NH2/NH-terminated β-Si3N4(0001) (6.0 NH2 nm⁻², 6.0 NH nm⁻²), band of the rock of CH3 bonded to C (mixed with the rock of CH3 bonded to N; C-C stretch of CH3 bonded to C; the highest in wavenumber of 3 such; 2 modes per cell) at the reacting site after the step N-H* + Hf(NEtMe)4 → N-Hf(NEtMe)3* + HNEtMe, lateral cell size 1.5 nm² / rev-vdW-DF2 (remark: such values missed their lab check in r2SCAN+rVV10; the product may have lower forms) / harmonic vibrational frequency (intensity-weighted average): 1041 1/cm